According to HSE06, AuAlS$_2$ (R-3m, No. 166) has a calculated lowest direct bandgap of 3.01 eV.

At the r2SCAN level, Tl$_{12}$Ru$_{12}$O$_{41}$ (I-4m2, No. 119) (remark: the magnetic order is undecided) shows a magnetic moment of 0.0 Bohr magnetons per atom.